| Compound | Space group | expt. | Functional | Result |
|---|---|---|---|---|
| scandium aluminate (ScAlO3) | No. 161 | ScAlO3 (perovskite, Pnma): density = 4.28 g/cm³ | r2SCAN | D_calc 4.076 g/cm³; mean distance to the closest neighbouring atom 1.912 Å; unit cell dimension a 5.076 Å; cell length c 13.14 Å; average nearest-neighbor distance at the 6-coordinate Sc site 2.135 Å |
| bismuth selenochloride (BiSeCl) | No. 62 | - | PBE+D3(BJ) | D_calc 6.538 g/cm³; mean distance to the closest neighbouring atom 2.839 Å; unit cell dimension a 7.036 Å; b-axis lattice constant 4.003 Å; cell length c 11.66 Å; average nearest-neighbor distance at the 3-coordinate Se site 2.814 Å |
| PtNi3Zn4 | R3 | - | PBE | D_calc 9.922 g/cm³; mean distance to the closest neighbouring atom 2.465 Å; unit cell dimension a 6.564 Å; cell length c 8.514 Å; average nearest-neighbor distance at the 13-coordinate Zn site 2.716 Å |
| Sc2AgCu | No. 99 | - | PBEsol | D_calc 5.924 g/cm³; mean distance to the closest neighbouring atom 2.778 Å; unit cell dimension a 3.360 Å; cell length c 6.486 Å; average nearest-neighbor distance at the 14-coordinate Sc site 3.135 Å |